DFT results

* GaGeMoO6 in P4_2nm, at T = 600 K: r²SCAN+U frequency below which phonons contribute 50% of κL in 100 nm grains 120 cm⁻¹, frequency below which phonons contribute 90% of κL in 100 nm grains 279 cm⁻¹
* CsCeTe4 in P4/nbm, at T = 300 K: r²SCAN+rVV10 frequency below which phonons contribute 50% of κL in 100 nm grains 33 cm⁻¹, frequency below which phonons contribute 90% of κL in 100 nm grains 69 cm⁻¹